Σ3 (110) twist grain boundary in diamond-cubic Si; DFT-PBEsol (remark: from thin grains and few k-points, so it can be tenths of an eV off); highest occupied level relative to the bulk valence band maximum: -0.05 eV; lowest empty level relative to the bulk conduction band minimum: 0.12 eV
Σ11 (332)[1-10] symmetric tilt grain boundary in rock-salt MgO; DFT-PBEsol (remark: from thin grains and few k-points, so it can be tenths of an eV off; the two grains' band edges are offset, which narrows the gap); highest occupied level relative to the bulk valence band maximum: 0.80 eV; lowest empty level relative to the bulk conduction band minimum: -1.00 eV
(011) twin boundary in monoclinic HfO<sub>2</sub>; DFT-PBEsol (remark: from thin grains and few k-points, so it can be tenths of an eV off; the two grains' band edges are offset, which narrows the gap; may depend on the cell's size); highest occupied level relative to the bulk valence band maximum: 0.04 eV; lowest empty level relative to the bulk conduction band minimum: 0.26 eV